DFT results

ωB97M-V//ωB97X-D3(BJ) predicts that the gas-phase dissociative ionization e⁻ + ScPhCl2 → ScCl2 + Ph⁺ + 2 e⁻ (remark: not checked against measurements; unsure, as CCSD(T) disagrees) has a thermochemical threshold Eth(0 K) of 11.51 eV.